{"compound": "third transition state in the aqueous cleavage of the Si-O bond of Si(OSi(OH)3)(OH)2-OSi(OH)3 (a cluster model of SiO2) by HF2⁻", "system": "3 further explicit waters, etchant at 1 mol/L, associative path; at this point: Si-O breaks", "method": "B3LYP-D4/C-PCM", "Si–O distance to the leaving group [Å]": 2.280, "modulus of the imaginary frequency ωi [1/cm]": 140}
{"compound": "first intermediate in the cleavage of the Si–O bond of the SiO2 cluster model Si(OSiH3)3-OH by HF2⁻ in water", "system": "3 further explicit waters, etchant at 1 mol/L, associative path; at this point: adduct", "method": "B3LYP-D4/C-PCM", "Si–O distance to the leaving group [Å]": 1.688, "new-bond length d(Si–F) [Å]": 1.757, "angle between the newly bound group and the leaving group at the reaction center [°]": 86}
{"compound": "second transition state in the aqueous cleavage of the Si-O bond of Si(NHSiH3)2(OH)-OSiH3 (a cluster model of silicon oxynitride) by water (helped by H3PO4)", "system": "3 further explicit waters, etchant at 1 mol/L, associative path; at this point: H transfer", "method": "B3LYP-D4/C-PCM", "Si–O distance to the leaving group [Å]": 1.655, "modulus of the imaginary frequency ωi [1/cm]": 592}
{"compound": "third transition state in the aqueous cleavage of the Si-O bond of Si-OH at a corner of the cage Si4O6, whose other corners bear H (a cluster model of SiO2) by HF", "system": "3 further explicit waters, etchant at 1 mol/L, associative path; at this point: Si-O forms", "method": "B3LYP-D4/C-PCM", "Si–O distance to the leaving group [Å]": 1.831, "modulus of the imaginary frequency ωi [1/cm]": 78, "Si···O distance for the bond being formed [Å]": 2.951, "bond angle between the attacking and departing groups [°]": 81}
{"compound": "third intermediate in the aqueous cleavage of the Si-O bond of SiF3-OSi(OH)F2 (a cluster model of SiO2) by HF", "system": "3 further explicit waters, etchant at 1 mol/L, associative path; at this point: adduct", "method": "B3LYP-D4/C-PCM", "Si–O distance to the leaving group [Å]": 1.934}
{"compound": "first intermediate in the aqueous cleavage of the Si-O bond of Si(OSiH3)2F-OSiH3 (a cluster model of SiO2) by HF with acetic acid", "system": "3 further explicit waters, etchant at 1 mol/L, its parts already together, associative path; at this point: adduct", "method": "B3LYP-D4/C-PCM", "Si–O distance to the leaving group [Å]": 1.657}
{"compound": "first intermediate in the aqueous cleavage of the Si-O bond of SiF3-OSiH3 (a cluster model of SiO2) by water (helped by NH4⁺)", "system": "3 further explicit waters, etchant at 1 mol/L, associative path; at this point: adduct", "method": "B3LYP-D4/C-PCM", "Si–O distance to the leaving group [Å]": 1.660}
{"compound": "second transition state in the aqueous cleavage of the Si-O bond of SiF3-OSi(OH)3 (a cluster model of SiO2) by F⁻ with NH4⁺", "system": "3 further explicit waters, etchant at 1 mol/L, its parts already together, associative path; at this point: Si-O forms", "method": "B3LYP-D4/C-PCM", "Si–O distance to the leaving group [Å]": 1.698, "modulus of the imaginary frequency ωi [1/cm]": 79, "Si···O distance for the bond being formed [Å]": 2.776, "bond angle between the attacking and departing groups [°]": 75}
{"compound": "the second intermediate in the aqueous cleavage of the Si-O bond of SiF3-OB(OH)3⁻ (a cluster model of borosilicate glass) by H3PO4", "system": "3 further explicit waters, etchant at 1 mol/L, associative path; at this point: adduct", "method": "B3LYP-D4/C-PCM", "Si–O distance to the leaving group [Å]": 1.815}
{"compound": "the second transition state in the aqueous cleavage of the Si-O bond of Si(OSiH3)2(OH)-OSiH3 (a cluster model of SiO2) by acid hydrolysis with H3O⁺", "system": "3 further explicit waters, etchant at 1 mol/L, associative path; at this point: H transfer", "method": "B3LYP-D4/C-PCM", "Si–O distance to the leaving group [Å]": 1.827, "modulus of the imaginary frequency ωi [1/cm]": 479}
{"compound": "the second intermediate in the aqueous cleavage of the Si-O bond of Si(OH)3-OH by water (helped by H3PO4)", "system": "3 further explicit waters, etchant at 1 mol/L, associative path; at this point: adduct", "method": "B3LYP-D4/C-PCM", "Si–O distance to the leaving group [Å]": 2.011}
{"compound": "the reactant complex of the gas-phase reaction Si(OCH3)3(CH2CH2CH3) + HOSiH2OSiH2OH → Si(OCH3)2(CH2CH2CH3)(OSiH2OSiH2OH) + CH3OH", "system": "singlet; path: proton relay through the neighboring OH; second reactant: a molecular model of a pair of neighbouring silanols; surface modeled: silica", "method": "ωB97X-D3(BJ)", "silicon–oxygen distance for the bond that the reaction cleaves [Å]": 1.66, "Mayer bond order for the silicon–oxygen bond that undergoes cleavage in the reaction": 1.06, "H-O distance (shorter bond that the reaction breaks) [Å]": 0.97, "H-O Mayer bond order (shorter bond that the reaction breaks)": 0.92, "H-O distance (longer bond that the reaction breaks) [Å]": 0.98, "H-O Mayer bond order (longer bond that the reaction breaks)": 0.91}
{"compound": "third transition state of the Si-O cleavage reaction in the aqueous etching of SiO2 by HF (modeled with the SiF3-OSi(OH)F2 cluster)", "system": "3 further explicit waters, etchant at 1 mol/L, associative path; at this point: H transfer", "method": "B3LYP-D4/C-PCM", "Si–O distance to the leaving group [Å]": 1.859, "modulus of the imaginary frequency ωi [1/cm]": 371}
{"compound": "the third transition state in the aqueous cleavage of the Si-O bond of Si(OH)3-OAl(OH)3⁻ (a cluster model of a silicate of Al) by H3PO4", "system": "3 further explicit waters, etchant at 1 mol/L, associative path; at this point: Si-O breaks", "method": "B3LYP-D4/C-PCM", "Si–O distance to the leaving group [Å]": 2.145, "modulus of the imaginary frequency ωi [1/cm]": 81}
{"compound": "fourth transition state in the aqueous cleavage of the Si-O bond of SiF3-OB(OH)2 (a cluster model of borosilicate glass) by acid hydrolysis with H3O⁺", "system": "3 further explicit waters, etchant at 1 mol/L, associative path; at this point: Si-O breaks and H transfer", "method": "B3LYP-D4/C-PCM", "Si–O distance to the leaving group [Å]": 2.652, "modulus of the imaginary frequency ωi [1/cm]": 372}
{"compound": "third transition state in the aqueous cleavage of the Si-O bond of Si(OH)F2-OSiH3 (a cluster model of SiO2) by two HF", "system": "3 further explicit waters, etchant at 1 mol/L, its parts already together, associative path; at this point: 4 H transfers", "method": "B3LYP-D4/C-PCM", "Si–O distance to the leaving group [Å]": 1.815, "modulus of the imaginary frequency ωi [1/cm]": 481}
{"compound": "the third transition state in the aqueous cleavage of the Si-O bond of SiF2-O in the ring SiF2O(SiH2O)3 (a cluster model of SiO2) by HF", "system": "3 further explicit waters, etchant at 1 mol/L, associative path; at this point: H transfer", "method": "B3LYP-D4/C-PCM", "Si–O distance to the leaving group [Å]": 1.712, "modulus of the imaginary frequency ωi [1/cm]": 496}
{"compound": "fourth transition state in the aqueous cleavage of the Si-O bond of SiF3-OSi(OH)3 (a cluster model of SiO2) by HF with H3O⁺", "system": "3 further explicit waters, etchant at 1 mol/L, its parts already together, associative path; at this point: Si-O breaks", "method": "B3LYP-D4/C-PCM", "Si–O distance to the leaving group [Å]": 3.108, "modulus of the imaginary frequency ωi [1/cm]": 49}
{"compound": "the second transition state in the aqueous cleavage of the Si-O bond of Si(OSiH3)3-OH (a cluster model of SiO2) by acid hydrolysis with H3O⁺", "system": "3 further explicit waters, etchant at 1 mol/L, associative path; at this point: Si-O breaks", "method": "B3LYP-D4/C-PCM", "Si–O distance to the leaving group [Å]": 2.254, "modulus of the imaginary frequency ωi [1/cm]": 118}
{"compound": "fifth transition state in the aqueous cleavage of the Si-O bond of Si(OH)F2-OSiH3 (a cluster model of SiO2) by H2F3⁻", "system": "3 further explicit waters, etchant at 1 mol/L, associative path; at this point: Si-O breaks and H transfer", "method": "B3LYP-D4/C-PCM", "Si–O distance to the leaving group [Å]": 2.811, "modulus of the imaginary frequency ωi [1/cm]": 53}
{"compound": "TS3 for Si–O bond cleavage in Si(OSiH3)3-OH (SiO2 cluster model) by aqueous NH2O⁻", "system": "3 further explicit waters, etchant at 1 mol/L, associative path; at this point: Si-O breaks and H transfer", "method": "B3LYP-D4/C-PCM", "Si–O distance to the leaving group [Å]": 1.927, "modulus of the imaginary frequency ωi [1/cm]": 890}
{"compound": "second transition state in the aqueous cleavage of the Si-O bond of Si(OH)3-OSi(OH)3 (a cluster model of SiO2) by water (helped by H2PO4⁻)", "system": "3 further explicit waters, etchant at 1 mol/L, associative path; at this point: Si-O breaks and H transfer", "method": "B3LYP-D4/C-PCM", "Si–O distance to the leaving group [Å]": 1.892, "modulus of the imaginary frequency ωi [1/cm]": 641}
{"compound": "intermediate in the aqueous cleavage of the Si-O bond of Si(OPO(OH)2)(OSiH3)2-OSiH3 (a cluster model of SiO2) by OH⁻", "system": "3 further explicit waters, etchant at 1 mol/L, associative path; at this point: adduct", "method": "B3LYP-D4/C-PCM", "Si–O distance to the leaving group [Å]": 1.660}
{"compound": "third transition state in the aqueous cleavage of the Si-O bond of Si(C2H5)(OH)2-OSiH3 (a cluster model of a low-k film or a silane's monolayer) by HF with H3O⁺", "system": "3 further explicit waters, etchant at 1 mol/L, its parts already together, associative path; at this point: Si-O breaks and H transfer", "method": "B3LYP-D4/C-PCM", "Si–O distance to the leaving group [Å]": 2.266, "modulus of the imaginary frequency ωi [1/cm]": 114}